First-principles data

| Compound | System | Theory | Remark | Harmonic vibrational frequency [cm^-1] |
|---|---|---|---|---|
| amorphous SiO2 slab bearing 4.1 OH per square nanometer of surface | band of the symmetric Si-O stretch of OH bonded to Si (one mode per cell) at the reacting site before the step O-H* + (O)2Hf(C5H5)(NMe2)* → (O)3Hf(C5H5)* + HNMe2 (earlier: HfCp(NMe2)3 binds at O-H and loses NMe2 as HNMe2, then the grafted group loses NMe2 as HNMe2 to another O-H), 1.5 nm² supercell | rev-vdW-DF2 | such values missed their lab check in r2SCAN+rVV10; one small patch, and a learned potential made the glass | 875 |